Calculated properties

According to SCAN+rVV10, a neutral Br-on-Hg antisite defect (Br_Hg) (site 3 of 3) in Hg5O4Br2 (No. 72) (44-site supercell) has a calculated largest energy gap near the Fermi level of 0.312 eV and a calculated highest occupied to lowest unoccupied eigenvalue gap of 0.312 eV.

At the r2SCAN-L level, Fe-site Ca (Ca_Fe) in L12 Ni3Fe (1 of 8 replaced) (remark: doubtful: it includes the strain energy of another functional's geometry) shows a substitution energy of 1.40 eV.

According to mBEEF, Ti2Pt3Zn2 (No. 166) has a N(E) within ~0.4 eV of E_F of 0.495 states/eV per atom.

According to HSE06, a (010)-oriented Sc4FeBi surface (No. 15) (12.4 Å thick) has a N(E) within ~0.2 eV of E_F of 0.520 states/eV per atom.

According to PET-MAD-S 1.6 (machine-learned potential), Al-site In (In_Al) (site 6 of 6) in PtNiCu2Al6 (No. 156) (1 of 24 replaced) has a substitution energy of 0.74 eV.

At the TM level, ScRhCu4 (No. 216) shows a N(E) within ~0.4 eV of E_F of 0.622 states/eV per atom.

At the PBEsol level, O-site N (N_O) in AgZn2AlO4 (No. 121) (1 of 20 replaced) shows a substitution energy of 4.03 eV.

At the BEEF-vdW level, Cu-site Ca (Ca_Cu) (site 1 of 2) in famatinite-type Cu3AsSe4 (1 of 12 replaced) shows a N(E) within ~0.4 eV of E_F of 0.386 states/eV per atom.

At the r²SCAN level, Mg-site Cu (Cu_Mg) (10-fold site) in BaMg9Al3 (No. 12) (1 of 36 replaced) (remark: doubtful) shows a N(E) within ~0.4 eV of E_F of 0.386 states/eV per atom.

At the vdW-DF2 level, a neutral vacancy on the Co sublattice (V_Co) (9-fold site) in Hf3Co3Ga (No. 63) (42-atom supercell, referenced to the pure elements) (remark: doubtful: it includes the strain energy of another functional's geometry) shows an E_f of 1.62 eV.

At the HSE06 level, a (100)-oriented HfCoSi3 surface (No. 65) (5.7 Å thick) shows a calculated band gap E_g of 0.00 eV.

At the r²SCAN level, a neutral N-on-Si antisite in Ti2SiN (P63/mmc) (32-atom cell) shows an average outward displacement of the defect's nearest neighbors of -0.012 Å and a displacement d_max of the most displaced host atom of 0.113 Å.

According to HSE06, a (100)-oriented RbCuFCl2 surface (No. 140) (3.6 Å thick) has a WF of 6.14 eV.

According to HSE06, a (010)-oriented Au2Zn3 surface (No. 43) (13.2 Å thick) (remark: doubtful: it includes the strain energy of another functional's geometry) has a surface energy σ of 0.94 J m-2.

According to HSE06, Cd2HgSSe2 (P3m1) has a lattice parameter a of 4.291 Å, a c lattice constant of 10.52 Å, a ρ of 6.093 g cm⁻³, a mean distance to the closest neighbouring atom of 2.610 Å and a shortest interatomic distance d_min of 2.564 Å.

At the B1WC level, Ge-site W (W_Ge) (site 1 of 2) in GeSe2 (germanium(IV) selenide) (No. 43) (1 of 12 replaced) shows a calculated highest occupied to lowest unoccupied eigenvalue gap of 1.234 eV.

According to r²SCAN, Ti4RuNi3 (No. 123) has a lattice parameter a of 4.269 Å and a c lattice constant of 5.987 Å.

According to PBEsol, a (110)-oriented Nb5V surface (No. 12) (6.1 Å thick) has a surface energy σ of 2.68 J m-2.

According to PBEsol, W-site vanadium (site 2 of 3) in W7Mo5 (No. 65) (1 of 14 replaced) has a N(E) within ~0.4 eV of E_F of 0.547 states/eV per atom.

At the WC level, a (110)-oriented cubic indium monophosphide surface (No. 216) (10.4 Å thick) (remark: doubtful: it includes the strain energy of another functional's geometry) shows a surface energy σ of 0.72 J m-2. As measured, it has a surface energy of 0.86 J/m² ((110) face, fracture surface energy).

At the PBE0 level, Au substituting for In in corundum-type In2O3 (R-3c) (6.25% Au) shows a calculated largest energy gap near the Fermi level of 2.330 eV, a calculated highest occupied to lowest unoccupied eigenvalue gap of 2.330 eV, a net spin magnetic moment per cell of 2 μ_B and a largest atomic spin magnetic moment of 0.952 μ_B. In the lab, undoped In2O3 (corundum type, R-3c) shows a band gap of 3.0 eV (approximate).

At the r2SCAN+rVV10 level, a 2D form of Sn3CuO4 (No. 38) (2L) shows a mean distance to the closest neighbouring atom of 2.050 Å, a height difference Δz between the highest and lowest atoms of 7.235 Å and an average spacing between adjacent layers of 4.804 Å.

At the r²SCAN level, a neutral Rh vacancy (4-fold site) in Y2Rh3GaGe4 (P-4m2) (30-atom cell) shows a N(E) within ~0.4 eV of E_F of 0.421 states/eV per atom.

At the SG4 level, Zn2STe (No. 122) shows a formation energy of -0.52 eV atom⁻¹.